Q: What does r2SCAN+rVV10 give for BuNH2 adsorbed on amorphous SiO2 with 4.1 Si-CH3 per nm² (coverage 0.69 × 10¹⁴ cm⁻², molecular state) (remark: one small patch, and a learned potential made the glass)?
A: The nearest nonbonded approach of adsorbate H to surface O is 2.47 Å.